First-principles data

We ran HSE06 on r2SCAN geometries on an O atom (bonded to 1 In, 1 Ga and 1 Zn at 1.85 to 2.17 Å) in amorphous InGaZnO4 of low density (5.53 g/cm³) (defect-free, quenched sample 1) (remark: such values missed their lab check; a learned potential made the glass) and found that its ¹⁷O QCC (C_Q) is 3.96 MHz.